formula, space group, functional, remark, formation energy [eV per atom]
monoclinic Al5 As3 In1 P3, No. 8, PET-OMat-S (machine-learned potential), -, -0.49
orthorhombic ordered Ge0.5Si0.5O2, No. 31, DFT (PBE), doubtful: it includes the strain energy of another functional's geometry, -2.03